Crystal & Symmetry & Case & Functional & min. optical phonon freq. at Γ (imag. as negative) [1/cm] \\
\hline
Co$_7$Ru & No. 229 & - & SevenNet-l3i5 (machine-learned potential) & -97.92 \\
SrMgSe2 & R-3m & +1.5% biaxial strain in the (0001) plane, other dimensions held & PBEsol+D3 & 116.3 \\
InAlN2 & P3m1 & +1% biaxial strain in the (0001) plane & LDA & 148.9 \\
GaAlNP & No. 156 & - & r²SCAN & 79.31 \\